[GGA-PBE] Rb₂FCl (space group Pma2, #28), uniaxial strain ∥ [100]: -0.5%: lattice constant a = 6.269 Å, lattice constant b = 6.452 Å, lattice constant c = 6.520 Å, density = 2.838 g/cm³, mean distance to the nearest neighbour = 2.852 Å, shortest distance from Cl to its first shell of neighbours = 3.152 Å